Simulation summary

According to LDA, a (111) SrTiO3/BaZrO3 perovskite SL (period of 1 + 1 cation planes, relaxed to zero stress) (remark: not checked against measurements) has an energy measured from the phase-separated perovskites 0.5 SrTiO3 + 0.5 BaZrO3 of 132.5 meV per formula unit.